NbRh3 (Pm-3m), r2SCAN structure by r2SCAN + Boltzmann transport with a constant mean free path (remark: this method missed its lab check; the bands' parts of the mean Hall coefficient nearly cancel, so unequal scattering could change even its sign) -> apparent carrier density from the size of the mean Hall coefficient at 295 K 6.51 ×10²² cm⁻³, Hall mobility at 295 K per nm of mean free path 1.02 cm²/(V s)
LaPt2Ge2 (P4/nmm), r2SCAN structure by r2SCAN with spin–orbit coupling + Boltzmann transport with a constant mean free path (remark: the same calculation in r2SCAN missed its lab check; so anisotropic that a polycrystal's value can lie far from the mean) -> apparent carrier density from the size of the mean Hall coefficient at 295 K 12.1 ×10²² cm⁻³, Hall mobility at 295 K per nm of mean free path 0.344 cm²/(V s)
hcp Re (P63/mmc), r2SCAN structure by PBEsol + Boltzmann transport with a constant mean free path (remark: the same calculation in r2SCAN missed its lab check; the lattice has imaginary phonons at 295 K in one or more functionals) -> apparent carrier density from the size of the mean Hall coefficient at 295 K 12.9 ×10²² cm⁻³, Hall mobility at 295 K per nm of mean free path 0.826 cm²/(V s)
La₃Ir₂ (R3̄), crystal structure from r2SCAN by PBEsol + Boltzmann transport with a constant mean free path (remark: the same calculation in r2SCAN missed its lab check; the structure isn't fully relaxed) -> apparent carrier density from the size of the mean Hall coefficient at 295 K 1.04 ×10²² cm⁻³, Hall mobility at 295 K per nm of mean free path 2.03 cm²/(V s)
LuZn₂ (Imma), r2SCAN-relaxed structure, a < b < c by LAK + Boltzmann transport with a constant mean free path (remark: the same calculation in r2SCAN missed its lab check) -> apparent carrier density from the size of the mean Hall coefficient at 295 K 5.35 ×10²² cm⁻³, Hall mobility at 295 K per nm of mean free path 0.827 cm²/(V s)
TaNiB₂ (Pnma), after r2SCAN structural relaxation, unit cell with b < a < c by r2SCAN + Boltzmann transport with a constant mean free path (remark: this method missed its lab check; the bands' parts of the mean Hall coefficient nearly cancel, so unequal scattering could change even its sign; so anisotropic that a polycrystal's value can lie far from the mean) -> apparent carrier density from the size of the mean Hall coefficient at 295 K 1.57 ×10²² cm⁻³, Hall mobility at 295 K per nm of mean free path 1.78 cm²/(V s)
CaRu₂P₂ (I4/mmm), crystal structure from r2SCAN by r2SCAN with spin–orbit coupling + Boltzmann transport with a constant mean free path (remark: the same calculation in r2SCAN missed its lab check) -> apparent carrier density from the size of the mean Hall coefficient at 295 K 17.1 ×10²² cm⁻³, Hall mobility at 295 K per nm of mean free path 0.196 cm²/(V s)
YIr₄B₄ (P4₂/n), crystal structure from r2SCAN by HSE06 + Boltzmann transport with a constant mean free path (remark: the same calculation in r2SCAN missed its lab check; so anisotropic that a polycrystal's value can lie far from the mean) -> apparent carrier density from the size of the mean Hall coefficient at 295 K 0.346 ×10²² cm⁻³, Hall mobility at 295 K per nm of mean free path 5.52 cm²/(V s)
YPdSn (Pnma), after r2SCAN structural relaxation, unit cell with b < a < c by r2SCAN with spin–orbit coupling + Boltzmann transport with a constant mean free path (remark: the same calculation in r2SCAN missed its lab check) -> apparent carrier density from the size of the mean Hall coefficient at 295 K 2.32 ×10²² cm⁻³, Hall mobility at 295 K per nm of mean free path 1.40 cm²/(V s)
SrAg₂Ge₂ (I4/mmm), crystal structure from r2SCAN by HSE06 + Boltzmann transport with a constant mean free path (remark: the same calculation in r2SCAN missed its lab check) -> apparent carrier density from the size of the mean Hall coefficient at 295 K 21.9 ×10²² cm⁻³, Hall mobility at 295 K per nm of mean free path 0.177 cm²/(V s)
B2 RuAl (Pm-3m), r2SCAN structure by PBEsol + Boltzmann transport with a constant mean free path (remark: the same calculation in r2SCAN missed its lab check) -> apparent carrier density from the size of the mean Hall coefficient at 295 K 4.50 ×10²² cm⁻³, Hall mobility at 295 K per nm of mean free path 2.49 cm²/(V s)
antiperovskite Y3TlC (Pm-3m), r2SCAN structure by r2SCAN + Boltzmann transport with a constant mean free path (remark: this method missed its lab check; its Fermi surface is small, so slight doping could change this greatly) -> apparent carrier density from the size of the mean Hall coefficient at 295 K 0.0245 ×10²² cm⁻³, Hall mobility at 295 K per nm of mean free path 6.79 cm²/(V s)
YHg₃ (P6₃/mmc), crystal structure from r2SCAN by r2SCAN with spin–orbit coupling + Boltzmann transport with a constant mean free path (remark: the same calculation in r2SCAN missed its lab check; the mean Hall coefficient's sign depends on the scattering that is assumed) -> apparent carrier density from the size of the mean Hall coefficient at 295 K 12.1 ×10²² cm⁻³, Hall mobility at 295 K per nm of mean free path 0.361 cm²/(V s)
Pd₈In₂Se (P4/mmm), crystal structure from r2SCAN by r2SCAN with spin–orbit coupling + Boltzmann transport with a constant mean free path (remark: the same calculation in r2SCAN missed its lab check) -> apparent carrier density from the size of the mean Hall coefficient at 295 K 1.21 ×10²² cm⁻³, Hall mobility at 295 K per nm of mean free path 1.77 cm²/(V s)
V2GaC (P63/mmc), r2SCAN structure by PBEsol + Boltzmann transport with a constant mean free path (remark: the same calculation in r2SCAN missed its lab check) -> apparent carrier density from the size of the mean Hall coefficient at 295 K 4.95 ×10²² cm⁻³, Hall mobility at 295 K per nm of mean free path 1.07 cm²/(V s)
NiAs-type PtBi, crystal structure from r2SCAN by HSE06 + Boltzmann transport with a constant mean free path (remark: the same calculation in r2SCAN missed its lab check) -> apparent carrier density from the size of the mean Hall coefficient at 295 K 4.89 ×10²² cm⁻³, Hall mobility at 295 K per nm of mean free path 1.29 cm²/(V s)